compound & symmetry & system & experiment & theory & remark & result \\
\hline
WRuO$_5$ & C2/c & - & - & HSE06 & - & largest local magnetic moment (spin contribution) 0.002 Bohr magnetons \\
MnRh3Ga2 & P-3m1 & spins up-down-up-down & - & r2SCAN & - & largest local magnetic moment (spin contribution) 3.964 Bohr magnetons \\
FeCaTeO$_6$ & P312 & spin spiral, turn angle 120° & - & B3PW91 & - & largest local magnetic moment (spin contribution) 1.898 Bohr magnetons \\
H$_4$MnO$_2$Cl$_2$ & C2/m & ε = +3% along [001], all other strain components zero & - & mBJ & not the ground state & largest local magnetic moment (spin contribution) 4.542 Bohr magnetons \\
CuAu-I-type MnPt & - & biaxial ε$_∥$ = +2%, (100) plane & unstrained MnPt (P4/mmm): ordered moment 4.3 μB (for Mn, neutron diffraction) & AM05 & - & largest local magnetic moment (spin contribution) 3.489 Bohr magnetons \\
natrochalcite-type RbH$_3$Cu$_2$S$_2$O$_{10}$ & - & - & - & B3PW91 & not the ground state & largest local magnetic moment (spin contribution) 0.754 Bohr magnetons \\
Rb2CuNiCl6 & P-3m1 & +2% biaxial strain in the (0001) plane, other dimensions held & - & r2SCAN & - & largest local magnetic moment (spin contribution) 1.581 Bohr magnetons; E$_{strained}$ − E$_{unstrained}$ 2.438 meV per atom; mean in-plane stress (negative in compression) 0.855 GPa \\
Na2UO3 & C2/m & - & - & HISS & - & largest local magnetic moment (spin contribution) 1.640 Bohr magnetons \\